When the (110) surface of Zr3TaSi2 (Fmm2) (6.8 Å film) is calculated with GGA-PBEsol, the calculated electronic band gap is 0.00 eV.
When Cu2In2SiGeSe8 (C2) is calculated with GW (G₀W₀@HSE06), the calculated electronic band gap is 2.14 eV.